Computed values

Q: What does r²SCAN+rVV10 with HSE06 band edges give for interstitial S in Sr4SeS3 (C2/m)?
A: The transition level above valence band (+1/0) is 0.45 eV, the transition level below conduction band (+1/0) is 2.83 eV, the transition level above valence band (0/-2) is 3.04 eV and the transition level below conduction band (0/-2) is 0.23 eV.

Q: What does HSE06 give for a N–F defect pair (N_O–F_O) in monoclinic hafnium(IV) oxide (remark: F_O–N_O(+6) may not be converged; N_O(+5) may not be converged)?
A: The binding energy (positive if they attract) (F_O(+1) + N_O(+5) → F_O–N_O(+6)) is -0.93 eV.

Q: What does r²SCAN+rVV10 with HSE06 band edges give for a vacant Te site in rhombohedral InSiTe (R-3m) (at the allowed chemical potentials that minimize its formation energy)?
A: The formation energy with Fermi level at valence band top (charge +1) is 1.16 eV, the formation energy with Fermi level at valence band top (charge 0) is 0.63 eV, the formation energy with Fermi level at valence band top (charge -1) is 1.44 eV and the formation energy with Fermi level at valence band top (charge -2) is 2.53 eV.

Q: What does r²SCAN with HSE06 band edges give for a vacant N site in monoclinic ordered Sc0.25Al0.75N (Cm) (Wyck. 2a, frac. coords. 0.3 0 0.29) (remark: further charges may be stable)?
A: The transition level above valence band (+3/+2) is 1.48 eV, the transition level below conduction band (+3/+2) is 3.54 eV, the transition level above valence band (+2/+1) is 1.93 eV, the transition level below conduction band (+2/+1) is 3.10 eV, the transition level above valence band (+1/0) is 3.93 eV and the transition level below conduction band (+1/0) is 1.10 eV.

Q: What does r²SCAN give for electron self-trapping in monoclinic CuAlTeSe (Cc) (remark: no self-trapped carrier was found)?
A: The trapping energy is 0.00 eV.

Q: What does r²SCAN with HSE06 band edges give for Nb-site Mn in cubic Ba2AlNbO6 (barium aluminum niobate) (Fm-3m)?
A: The transition level below conduction band (+2/+1) is 3.98 eV, the transition level above valence band (-2/-3) is 3.49 eV and the transition level below conduction band (-2/-3) is 1.00 eV.

Task: estimate the r²SCAN+rVV10 with HSE06 band edges result for interstitial Mg in Ba2MgBi2 (Cmc21) (remark: further charges may be stable).
Answer: unpaired electrons (charge +2) 0.00 and unpaired electrons (charge +1) 1

Q: What does HSE06 give for an O interstitial in monoclinic AgBO2 (silver metaborate) (Cc) (remark: further charges may be stable)?
A: The transition level above valence band (-1/-2) is 1.15 eV and the transition level below conduction band (-1/-2) is 1.63 eV.